| crystal | symmetry | method | remark | bulk/shear modulus ratio | longitudinal elastic wave velocity (vl) [km s⁻¹] | shear sound velocity [km s⁻¹] | average sound speed v_avg [km s⁻¹] | Debye temperature TD [K] | amorphous limit of the lattice thermal conductivity [W/mK] | experiment |
|---|---|---|---|---|---|---|---|---|---|---|
| epsilon-iron(III) oxide-hydroxide | - | r²SCAN+U | - | 1.60 | 7.76 | 4.53 | 5.03 | 738 | 2.3 | - |
| NaAl5Ti2O12 | Pbam | r²SCAN | - | 1.76 | 9.17 | 5.21 | 5.79 | 796 | 2.3 | - |
| Y4SnS2 | Cmcm | r²SCAN+rVV10 | metallic, and in good metals electrons carry most of the heat | 1.97 | 5.11 | 2.81 | 3.14 | 320 | 0.70 | - |
| Sc5Se4 | I4/m | r²SCAN | metallic, and in good metals electrons carry most of the heat | 2.44 | 4.75 | 2.44 | 2.74 | 286 | 0.66 | - |
| CoPtO4 | P21/c | r²SCAN+U | metallic, and in good metals electrons carry most of the heat | 1.78 | 6.18 | 3.50 | 3.90 | 542 | 1.6 | - |
| TiMn4Ga | C2/m | r²SCAN | metallic, and in good metals electrons carry most of the heat | 1.44 | 5.13 | 3.08 | 3.41 | 415 | 1.1 | - |
| XeF4 | P21/c | r²SCAN+rVV10 | - | 2.12 | 2.58 | 1.39 | 1.55 | 185 | 0.48 | Debye temperature 122 K (solid, stated as somewhat uncertain) |
| BaSrMg2In2 | P-3m1 | r²SCAN | metallic, and in good metals electrons carry most of the heat | 1.34 | 3.73 | 2.28 | 2.52 | 234 | 0.45 | - |
| TaO2 (tantalum dioxide) | I41/a | r²SCAN | - | 2.58 | 6.31 | 3.19 | 3.57 | 469 | 1.4 | - |
| La4Pd2N | C2/m | r²SCAN | metallic, and in good metals electrons carry most of the heat | 2.82 | 3.54 | 1.74 | 1.95 | 198 | 0.45 | - |
| Mn3Ir | Cmcm | r²SCAN | metallic, and in good metals electrons carry most of the heat | 1.81 | 4.77 | 2.69 | 2.99 | 369 | 0.97 | - |
| SrSb | P63/mmc | r²SCAN+rVV10 | metallic, and in good metals electrons carry most of the heat | 1.77 | 3.73 | 2.12 | 2.36 | 211 | 0.40 | - |
| K3NO4 | Pnma | r²SCAN | - | 1.99 | 5.13 | 2.81 | 3.14 | 376 | 0.97 | - |
| RhRuTaO6 | P42nm | r²SCAN | - | 2.62 | 6.95 | 3.50 | 3.92 | 525 | 1.6 | - |
| Ba2HfF8 | Pnma | r²SCAN | - | 2.02 | 3.89 | 2.12 | 2.37 | 288 | 0.76 | - |
| Cu2Au4Zn5 | P2/m | r²SCAN | metallic, and in good metals electrons carry most of the heat | 3.39 | 3.78 | 1.74 | 1.96 | 235 | 0.66 | - |
| Ni2RhBi4 | C2/m | r²SCAN | metallic, and in good metals electrons carry most of the heat | 2.16 | 3.43 | 1.83 | 2.05 | 217 | 0.50 | - |
| Ba2NiRhBi4 | Amm2 | r²SCAN+rVV10 | metallic, and in good metals electrons carry most of the heat | 2.31 | 3.15 | 1.65 | 1.84 | 179 | 0.38 | - |
| Ag2HgSnTe3S | Cm | r²SCAN+rVV10 | - | 3.16 | 2.97 | 1.40 | 1.58 | 150 | 0.33 | - |
| SrIrAl2 | R-3m | r²SCAN | metallic, and in good metals electrons carry most of the heat | 1.73 | 4.69 | 2.68 | 2.98 | 314 | 0.70 | - |
| C11H14N2O4 | P21 | r²SCAN+rVV10 | - | 2.29 | 3.93 | 2.06 | 2.31 | 336 | 1.1 | - |
| Sr2SbCl | I41/amd | r²SCAN+rVV10 | - | 1.55 | 3.73 | 2.20 | 2.44 | 224 | 0.43 | - |
| C13H9N5O2 | P-1 | r²SCAN+rVV10 | - | 2.44 | 3.84 | 1.98 | 2.21 | 311 | 0.97 | - |
| CaNi4In6 | I-42m | r²SCAN | metallic, and in good metals electrons carry most of the heat | 1.90 | 4.51 | 2.51 | 2.79 | 310 | 0.74 | - |
| Na2Er2B2TeO10 | P21/c | r²SCAN | - | 2.23 | 5.63 | 2.98 | 3.34 | 436 | 1.2 | - |
| Y3Mg3RhCu2 | P-62m | r²SCAN | metallic, and in good metals electrons carry most of the heat | 3.65 | 4.33 | 1.94 | 2.19 | 235 | 0.60 | - |
| BaCoSiO4 (barium cobalt orthosilicate) | P63 | r²SCAN+U | - | 2.28 | 5.15 | 2.71 | 3.03 | 366 | 0.97 | - |
| Zr5Sb3 | Pnma | r²SCAN | metallic, and in good metals electrons carry most of the heat | 2.46 | 4.84 | 2.49 | 2.79 | 293 | 0.68 | - |
| Pr2Re3B6 | C2/c | r²SCAN | metallic, and in good metals electrons carry most of the heat | 1.76 | 6.00 | 3.41 | 3.79 | 485 | 1.3 | - |
| ScNi2In2 | P-3m1 | r²SCAN | metallic, and in good metals electrons carry most of the heat | 1.98 | 4.93 | 2.71 | 3.02 | 346 | 0.85 | - |
| V2MoRu3 | P4/mmm | r²SCAN | metallic, and in good metals electrons carry most of the heat | 2.77 | 6.29 | 3.11 | 3.49 | 433 | 1.2 | - |
| Sc6PdBi2 | P-62m | r²SCAN | metallic, and in good metals electrons carry most of the heat | 1.84 | 4.49 | 2.52 | 2.81 | 292 | 0.65 | - |